Calculated properties

## interstitial H near the interface of amorphous Al2O3 on amorphous SiO2, 3.0 Å into the amorphous Al2O3 from interface 1, bonded to 1 O at charge +1, bonded to 2 Al at charge -1
HISS results
remark: one site in one model; its depth differs with its charge; the same calculation in HSE06 missed its lab check
transition level above valence band of amorphous Al2O3 (+1/-1): 4.46 eV